Crystal	Symmetry	Case	Theory	Result
In4S3Se3	C2, No. 5	(100)-oriented surface, 9.8 Å film	DFT-HSE06	surface energy σ 0.29 J/m2
Ta8Co	I4/mmm	-	PET-OMat-S (machine-learned potential)	formation energy from the elements -0.03 eV/atom